| formula | symmetry | case | functional | result |
|---|---|---|---|---|
| AuCu₃Sn₄ | C2/m, no. 12 | - | DFT-r2SCAN | lattice constant a 12.58 Å; lattice constant b 4.221 Å; lattice constant c 7.256 Å; density 9.079 g/cm³; mean distance to the nearest neighbour 2.606 Å; β of the conventional cell 125.0 ° |
| TiGa₂ | Cmmm, no. 65 | -1.2% uniaxial strain along [010] | DFT-r2SCAN | lattice constant a 3.864 Å; lattice constant b 11.99 Å; lattice constant c 3.971 Å; density 6.760 g/cm³; mean distance to the nearest neighbour 2.649 Å; shortest distance from Ti to its first shell of neighbours 2.661 Å |